formula & symmetry & case & method & remark & result & expt. \\
\hline
Ta4CuGa & I422 & neutral Ta-on-Ga antisite, 24-atom cell & GGA-PBEsol & - & N(E) within ~0.4 eV of E$_{F}$ 0.777 states/eV per atom & - \\
La$_{2}$YO$_{3}$ & P-3m1, No. 164 & neutral yttrium vacancy, simulation box of 24 atoms & GGA-PBEsol & - & N(E) within ~0.4 eV of E$_{F}$ 0.354 states/eV per atom & - \\
Mn$_{2}$Fe$_{3}$Ni$_{3}$ & P4mm, No. 99 & palladium-for-nickel substitution (next to 4 Fe, 4 Mn and 4 Ni), 1 of 12 replaced & r²SCAN & doubtful & energy of substitution -0.20 eV & - \\
K$_{2}$TlGaF$_{6}$ & R-3, No. 148 & bromine-for-fluorine substitution, 1 of 18 replaced & r2SCAN+rVV10 & - & energy of substitution 2.15 eV & - \\
CrPd$_{14}$Ag & P4/mmm, No. 123 & - & r²SCAN & - & lattice parameter a 5.554 Å; c 7.787 Å & - \\
barium aluminum tantalate & Fm-3m, No. 225 & neutral hydrogen interstitial defect, pure-element reservoirs, 40-atom supercell & HSE06 & doubtful: it includes the strain energy of another functional's geometry & defect formation energy 3.16 eV & - \\
TaMoIr$_{2}$ & P4/mmm, No. 123 & manganese-for-iridium substitution, 1 of 16 replaced & r²SCAN & - & energy of substitution 1.17 eV & - \\
Pd2NiAu & P4/mmm & Hg substituting for Au, 1 in 8 & LDA & doubtful: the average over energy may be far from the value at the Fermi level itself, and can even change the other way & spin polarization P close to the Fermi level -40.23 % & - \\
Y$_{4}$Ir$_{4}$Ga & C2/m, No. 12 & neutral yttrium vacancy (7-fold site), pure-element reservoirs, 27-atom supercell & HSE06 & doubtful: it includes the strain energy of another functional's geometry & defect formation energy 3.98 eV & - \\
RbNbAsO$_{5}$Cl & P4/nmm, No. 129 & (100) facet, d$_{slab}$ = 10.0 Å & GGA-PBEsol & - & EA 4.17 eV & - \\
Ti$_{3}$C$_{2}$N & Immm, No. 71 & (010) facet, d$_{slab}$ = 10.6 Å & LDA & doubtful: it includes the strain energy of another functional's geometry & surface energy γ 1.89 J m⁻² & - \\
bismuth sulfide bromide & P2$_{1}$/m, No. 11 & freestanding sheet, N = 5 layers & HISS & - & conduction-band effective mass 0.28 m_e & - \\
cubic potassium trifluorozincate & - & sodium-for-potassium substitution, 1 of 8 replaced & HSE06@PBE & - & calculated widest gap in the density of states around E$_{F}$ 6.235 eV; calculated energy separation between the highest filled and lowest empty states 6.235 eV & - \\
BeZn3S2Se2 & R3m & (11-20) surface, 7.6 Å film & HSE06 & - & calculated smallest direct gap 3.545 eV & - \\
Pb$_{6}$Se$_{2}$SBr$_{6}$ & C2/m, No. 12 & - & LDA & doubtful: it includes the strain energy of another functional's geometry & mixing energy relative to Pb$_{2}$SeBr$_{2}$ and Pb$_{2}$SBr$_{2}$ in the R-3m structure 1.394 meV per atom & - \\
Ga$_{6}$N$_{2}$As$_{3}$Sb & Pmm2, No. 25 & - & GGA-PBEsol & - & B$_{0}$ 83 GPa & - \\
Ga$_{8}$N$_{2}$AsP$_{3}$Sb$_{2}$ & C2, No. 5 & - & HSE06 & - & average distance between As and its 4 nearest neighbours 2.446 Å; average distance between P and its 4 nearest neighbours 2.381 Å & - \\
TaMoNiAl & F-43m, No. 216 & (110) facet, d$_{slab}$ = 8.7 Å & r²SCAN & - & surface energy γ 2.29 J m⁻² & - \\
UAuCu$_{4}$ & F-43m, No. 216 & neutral antisite uranium on the gold sublattice, pure-element reservoirs, 24-atom supercell & GGA-PBEsol & not the ground state & defect formation energy 1.04 eV & - \\
ordered Ga$_{0.5}$Al$_{0.5}$P & P2/m, No. 10 & (001) facet, d$_{slab}$ = 6.5 Å & HSE06 & - & mean nearest-neighbor separation 2.289 Å; geometric slab thickness excluding atomic radii 7.506 Å; minimum distance between any two atoms 2.287 Å & - \\
CaCuAs & P-6m2 & neutral O interstitial, 24-atom cell, from the pure elements & MACE-MPA-0 (machine-learned potential) & - & defect formation energy -2.86 eV & - \\
CaLaAgSi$_{3}$ & Fmmm, No. 69 & neutral lanthanum vacancy, simulation box of 24 atoms & r2SCAN+SOC & - & N(E) within ~0.4 eV of E$_{F}$ 0.283 states/eV per atom & - \\
Zr$_{3}$NbC$_{2}$N$_{2}$ & R-3m, No. 166 & (11-20) facet, d$_{slab}$ = 4.8 Å & r²SCAN & - & surface energy γ 3.23 J m⁻² & - \\
Mg$_{2}$Rh$_{2}$Al & P4/mbm, No. 127 & - & SevenNet-l3i5 (machine-learned potential) & - & single-crystal elastic constant C44 35.27 GPa; Poisson's ratio (Hill) 0.364; aggregate compressional wave velocity V$_{P}$ 5.438 km/s; polycrystalline shear wave velocity 2.514 km/s; Debye temperature from elastic wave velocities 329.0 K & - \\
TaRuCoGa & F-43m & - & GGA-PBEsol & without LO-TO splitting & top zone-centre optical mode 210 cm^-1 & - \\
RbBaBr$_{3}$ & Pmmn, No. 59 & - & GGA-PBEsol & without LO-TO splitting & top zone-centre optical mode 135 cm^-1 & - \\
TiTaWRu & P4mm, No. 99 & (110) facet, d$_{slab}$ = 13.3 Å & HSE06 & doubtful: it includes the strain energy of another functional's geometry & surface energy γ 3.17 J m⁻² & - \\
V3Ga2 & P4/mbm & (100) surface, 9.8 Å film & BEEF-vdW & - & N(E) within ~0.2 eV of E$_{F}$ 0.961 states/eV per atom & - \\
MgLaNi$_{2}$Ga$_{2}$ & P-3m1, No. 164 & (11-20) facet, d$_{slab}$ = 8.4 Å & r²SCAN & - & mean nearest-neighbor separation 2.540 Å; geometric slab thickness excluding atomic radii 6.355 Å; minimum distance between any two atoms 2.334 Å & - \\
USbS & P4/nmm & Ti substituting for U, 1 in 8 & HSE06 & - & net spin magnetization integrated over the cell 20.51 μ_B; maximum site-projected spin moment 2.439 μ_B & - \\
TaNi5 & Cmmm & Sc substituting for Ta, 1 in 6 & HSE12 & - & N(E) within ~0.4 eV of E$_{F}$ 0.388 states/eV per atom & - \\
silicon carbide & Amm2, No. 38 & (010) facet, d$_{slab}$ = 12.6 Å & LDA & - & work function φ 4.52 eV & SiC (phase not stated): work function 3.5 eV (apparent (Richardson) work function, thermionic emission) \\